## La3GeSe2 in #71
r²SCAN+rVV10 results
N(EF): 0.33 per eV per atom

## CoInTaSe3 in #11
DFT-r2SCAN results
N(EF): 0.18 per eV per atom

## V6FeGe in Pm-3
DFT-r2SCAN results
N(EF): 1.00 per eV per atom

## LaCuGe2 in #63
DFT-r2SCAN results
N(EF): 0.27 per eV per atom

## TiNb6Rh in #65
DFT-r2SCAN results
N(EF): 1.03 per eV per atom

## Mg6Ag2Al in #71
DFT-r2SCAN results
N(EF): 0.32 per eV per atom

## Nb2Co4P3 in P-62m
DFT-r2SCAN results
N(EF): 0.34 per eV per atom

## ZrGeAs in #62
DFT-r2SCAN results
N(EF): 0.49 per eV per atom

## Ba2IrPtAl4 in #38
DFT-r2SCAN results
N(EF): 0.57 per eV per atom

## Ru4ZnSi3 in #123
DFT-r2SCAN results
N(EF): 0.44 per eV per atom

## Ce2OsPt3Si4 in #115
DFT-r2SCAN results
N(EF): 0.45 per eV per atom

## MnPS in Pmn21
DFT-r2SCAN results
N(EF): 0.33 per eV per atom

## CaYRh2In4 in #38
DFT-r2SCAN results
N(EF): 0.48 per eV per atom

## Ca2Ag2Al in C2/m
DFT-r2SCAN results
N(EF): 0.62 per eV per atom

## K2IrOs3O12 in C2
DFT-r2SCAN results
N(EF): 0.33 per eV per atom

## CoNi5Zn6 in #65
DFT-r2SCAN results
N(EF): 0.30 per eV per atom